FeMn₄Ni₄Pt (P4mm, No. 99) | OFR2 | density of states within about 0.2 eV of the Fermi level 0.725 states/eV per atom | spin polarisation near the Fermi level -47.80 % | largest spin moment on one atom 3.580 μB
AlC₂RuTi₄ (P-6m2, No. 187) | DFT-LDA | density of states within about 0.2 eV of the Fermi level 0.656 states/eV per atom
Co₆RhRu₃ (P3m1, No. 156), [1-100] axis strained uniaxially by +1.5% | r²SCAN (remark: doubtful) | density of states within about 0.2 eV of the Fermi level 0.946 states/eV per atom | energy relative to the unstrained cell 2.388 meV/atom | uniaxial stress, positive in tension 4.304 GPa
BaCuIn (C2/m, No. 12) | GGA-PBEsol | density of states within about 0.2 eV of the Fermi level 0.639 states/eV per atom
BaCu4As2 (R-3m), +1.6% biaxial strain in the (0001) plane, other dimensions held | r²SCAN | density of states within about 0.2 eV of the Fermi level 0.190 states/eV per atom | mean in-plane stress, positive in tension 3.195 GPa
TiFe2Ga (Fm-3m), +1.5% biaxial strain in the (001) plane, other dimensions held | r²SCAN (remark: doubtful: the cells may differ in a second way, such as a distortion that only some of them made, so their differences needn't come from the stated change) | density of states within about 0.2 eV of the Fermi level 1.054 states/eV per atom
CoIrNiTa (Pmmm, No. 47) | r²SCAN | density of states within about 0.2 eV of the Fermi level 0.317 states/eV per atom | mean Fermi velocity 4.196 10⁵ m/s | spin polarisation near the Fermi level -49.94 % | largest spin moment on one atom 1.026 μB | orbital moment of the most magnetic element 0.071 μB
BiGaIn₄P₄ (R3m, No. 160), -3% equibiaxial strain in (0001) | HSE | density of states within about 0.2 eV of the Fermi level 0.149 states/eV per atom